When CuZnHgBTe4 (space group I-4, No. 82) is calculated with PET-OMAD-S (machine-learned potential), the volume is 25.7 Å³/atom.
We ran MACE-MPA-0 (machine-learned potential) on CuMoSe3Te (space group Pm, No. 6) (remark: doubtful: it includes the strain energy of another functional's geometry) and found that its formation energy is -0.19 eV/atom.